First-principles data

LDA on r2SCAN+rVV10 geometries run on substitutional samarium at the Hf site in the 180° polarization domain wall lying on (010) in Pca2_1 Hf0.5Zr0.5O2, cations ordered in alternating (001) layers, Pbca-type wall reversing the tetragonal pattern but keeping polar-layer registry, q = -1 defect on the (0, 0, 0) site of the paraelectric parent cell, one per 53 Å² of wall (remark: not checked against measurements; uncorrected for its images' field, which can attract the wall) finished: binding energy to the wall (positive if they attract) = 0.050 eV, size of its energy difference between the two domains = 0.001 eV
RPBE ΔSCF on r2SCAN+rVV10 geometries run on Co(0001) (clean surface), C atom (in C8H10O2Ru; bonded to 3 C and Ru; one of 2 alike) of the adsorbed product of the step Ru(dmbd)(CO)3 → Ru(dmbd)(CO)2* + CO* (dmbd = 2,3-dimethylbutadiene), adsorption density 1.19 nm⁻² (remark: not checked against measurements; the product may have lower forms; a charge-transfer final state, so the main line may lie higher) finished: core-level C 1s binding-energy shift (relative to C bonded to 3 C and Ru in gaseous Ru(dmbd)(CO)3, after adding the adsorbate-free surface's work function) = -1.50 eV
ωB97M-V//ωB97X-D3(BJ) run on gas-phase dissociation RhCp(NCMe)⁻ → RhCp⁻ + MeCN, NCMe: acetonitrile (remark: not checked against measurements; spin-contaminated) finished: dissociation energy at 0 K = 0.78 eV
r2SCAN run on Σ21 (541)[-111] symmetric tilt grain boundary in bcc Nb (remark: not checked against measurements) finished: work of cleaving the perfect crystal on the boundary's planes = 4.74 J/m²
r2SCAN on HSE06 geometries run on Si, Te at a substitutional site (Te_Si), charge +1, spin 1/2, about Td symmetry, nucleus: Si with 3 Si at 2.34 Å and 1 Te at 2.65 Å, with the most spin, mean of 4 alike (remark: probably depends on the cell's size; sensitive to the k-mesh; the isotropic part lacks core polarization) finished: isotropic ²⁹Si hyperfine coupling a = -17.5 MHz, axial ²⁹Si hyperfine coupling b (A∥ = a + 2b) = -10.1 MHz
PBEsol + Landauer transport run on C interstitial at the asymmetric Σ27 (1 -4 1)/(-11 -4 5) grain boundary in fcc Cu (35.4° misorientation), MLFF-screened site, rank 1 out of 65 counting from the most stable, areal solute concentration 1.23 atoms/nm² (remark: the same calculation in r2SCAN missed its lab check on pure metals' clean boundaries; the solute changed the boundary's structure) finished: specific resistance added to the clean boundary's = 0.11 fΩ m², specific resistance = 0.278 fΩ m², mean electron reflection probability = 23.9 %, Landauer conductance per area = 0.8622 ×10¹⁵ S/m²
B2GP-PLYP-D3(BJ)//ωB97X-D3(BJ) run on the gas-phase dissociation SeOF → SeO + F (remark: not checked against measurements) finished: bond dissociation energy at 0 K = 3.29 eV
PBEsol run on Al-doped m-Hf0.5Zr0.5O2 (space group P21/c), 6.25 cat.% Al, with 1.56% compensating and 1.56% uncompensated vacancies on the O sites, stress-free, Hf15Zr15Al2O62 SQS supercell, one configuration (remark: not checked against measurements) finished: mean static permittivity (at fixed strain) = 19.2, mean optical permittivity = 5.31, lowest principal static permittivity (at fixed strain) = 15.9, middle principal static permittivity (at fixed strain) = 19.9, highest principal static permittivity (at fixed strain) = 21.7
PBE0-D3(BJ)//ωB97X-D3(BJ) run on dissociation of gaseous Ni(OH) into Ni and OH (remark: not checked against measurements; the double hybrid and the other functionals disagree) finished: bond dissociation energy at 0 K = 3.23 eV
RPBE//rev-vdW-DF2 run on AlH3 adsorbed on the Al-terminated Al3Ti(110) surface (remark: the same calculation in rev-vdW-DF2 missed its lab check on binding energies) finished: harmonic free energy of adsorption at 10 Pa (200 °C) = -0.33 eV, harmonic free energy of adsorption at 10 Pa (300 °C) = -0.08 eV, harmonic free energy of adsorption at 10 Pa (400 °C) = 0.16 eV
HSE06 on r2SCAN+rVV10 geometries run on ZrO2 (polar orthorhombic, No. 29) doped with Y and Mo on 12.5% and 6.25% of the cation sites respectively, zero pressure, single Zr26Y4Mo2O64 SQS realization, lowest switching path found with all atoms free to move independently, 32 f.u. (remark: not checked against measurements; the path passes a structure below both polar states; its saddle is one of uniform reversal) finished: switching barrier = 4.3 meV per formula unit
ωB97M-V//ωB97X-D3(BJ) run on gas-phase dissociation Hf(NH2)(NMe2)3⁻ → Hf(NH2)(NMe2)2⁻ + NMe2 (remark: not checked against measurements; the ion is at best metastable) finished: dissociation energy at 0 K = 3.17 eV